Calculated properties

bare AlN(10-10), F atom (bonded to Al of the surface) of reacted hexafluoroacetylacetone (enol) (split into C5H2F5O2 (on Al and N) and F (on Al)), coverage 1.08 per nm² | r²SCAN on r²SCAN+rVV10 geometries (remark: other products may be lower) | ground-state QTAIM charge of F -0.87 e | Bader charge of F with the core hole (hole charge included) -0.02 e | extra electrons in the adsorbate's Bader volumes with the core hole relative to the ground state (overestimate of charge transfer) 0.11
clean (0001) surface of hexagonal La$_2$O$_3$, F atom (in F5Mo; bonded to Mo; one of 2 alike) of reacted MoF6 (split into F5MoO (with O from the slab, on La) and F (on La)), adsorbed at an areal density of 0.83/nm² | r²SCAN on r²SCAN+rVV10 geometries (remark: other products may be lower; a little less sure, as it converged slowly) | Bader charge of F with the core hole (hole charge included) 0.06 e | extra electrons in the adsorbate's Bader volumes with the core hole relative to the ground state (overestimate of charge transfer) 0.61
clean GaN(10$\bar{1}$0), F atom (in F3S; bonded to S; F-S 1.56 Å; one of 2 alike) of reacted SF6 (split into F3S (on N), F (on N) and 2 × F (on Ga)), adsorbed at an areal density of 1.01/nm² | r²SCAN on r²SCAN+rVV10 geometries (remark: other products may be lower) | ground-state QTAIM charge of F -0.67 e | spread of initial-state F 1s binding-energy shifts over like sites (maximum minus minimum) 0.06 eV
amorphous SiO2 with 2.1 OSiMe3 and 2.1 OH per nm², F atom (in C2HF3O2; bonded to C; one of 3 alike) of reacted CF3COOH (turned into C3H4F3O2 (with CH3 from the slab, on Si)), coverage 0.69 per nm² | r²SCAN on r²SCAN+rVV10 geometries (remark: one small patch, and a learned potential made the glass; the surface is metastable, as it has a lower form; other products may be lower) | ground-state QTAIM charge of F -0.67 e | Bader charge of F with the core hole (hole charge included) 0.07 e | extra electrons in the adsorbate's Bader volumes with the core hole relative to the ground state (overestimate of charge transfer) 0.13
hydroxylated wurtzite ZnO(10$\bar{1}$0) bearing terminal OH, bridging OH and H$_2$O at 3.0, 3.0 and 3.0 per nm² respectively, F atom (in F6Mo; bonded to Mo, and to Zn of the surface; one of 3 alike) of reacted MoF6 (turned into F6MoO (with O from the slab, on Zn)), adsorbed at an areal density of 0.75/nm² | r²SCAN on r²SCAN+rVV10 geometries (remark: other products may be lower) | ground-state QTAIM charge of F -0.73 e | Bader charge of F with the core hole (hole charge included) -0.03 e | extra electrons in the adsorbate's Bader volumes with the core hole relative to the ground state (overestimate of charge transfer) 0.25 | spread of initial-state F 1s binding-energy shifts over like sites (maximum minus minimum) 0.22 eV
TaTiN$_2$ [#141], V_Ti–F complex, F environment N_6Ta_2Ti_1 | r2SCAN meta-GGA (remark: the real crystal is probably full of vacancies, unlike this ideal one) | partial charge on fluorine from Bader analysis -0.73 e | fluorine atomic volume V from Bader partitioning 8.6 Å3
Al$_3$Ni$_2$ [#164], V_Al–F complex, energetically most favorable Al site, F adjacent to 2 Al, one Ni atom leaving its site to form the antisite Ni_Al | r2SCAN meta-GGA | partial charge on fluorine from Bader analysis -1.01 e | fluorine atomic volume V from Bader partitioning 12.4 Å3
ZrB$_2$ [#191], V_Zr–F complex, F adjacent to 1 B | r2SCAN meta-GGA | partial charge on fluorine from Bader analysis -0.85 e | fluorine atomic volume V from Bader partitioning 9.3 Å3
amorphous HfO2 with 6.7 OH per nm², F atom (bonded to Si, and to Hf of the surface) of intact adsorbed SiF2, coverage 0.84 per nm² | r²SCAN on r²SCAN+rVV10 geometries (remark: one small patch, and a learned potential made the glass) | ground-state QTAIM charge of F -0.87 e | Bader charge of F with the core hole (hole charge included) -0.08 e | extra electrons in the adsorbate's Bader volumes with the core hole relative to the ground state (overestimate of charge transfer) 0.13
hexagonal GeO$_2$, Hf–F complex (Hf$_{\mathrm{Ge}}$–F$_{\mathrm{O}}$), charge +1, atom: F with 1 Ge at 1.73 Å, part of the defect | r2SCAN meta-GGA | F Bader charge q (ground state) -0.71 e
Si$_{0.5}$Ge$_{0.5}$(100)-(2×1) with the dangling bond of every dimer atom saturated by one H, F atom (in F3S; bonded to S; F-S 1.75 Å; one of 2 alike) of reacted SF4 (split into F3S (on Ge) and F (on Si)), adsorbed at an areal density of 0.82/nm² | r²SCAN on r²SCAN+rVV10 geometries (remark: one random arrangement of the alloy; other products may be lower) | ground-state QTAIM charge of F -0.66 e | Bader charge of F with the core hole (hole charge included) 0.02 e | extra electrons in the adsorbate's Bader volumes with the core hole relative to the ground state (overestimate of charge transfer) 0.27 | spread of initial-state F 1s binding-energy shifts over like sites (maximum minus minimum) 0.24 eV
NH/TiN(111) (1 ML, bulk-continuation N sites), F atom (in F2HN, which has no bond to the surface; bonded to N; one of 2 alike) of reacted NF3 (split into F2HN (with H from the slab, with no bond to the surface) and F (on Ti)), adsorbed at an areal density of 1.08/nm² | r²SCAN on r²SCAN+rVV10 geometries (remark: an idealized termination; other products may be lower) | ground-state QTAIM charge of F -0.38 e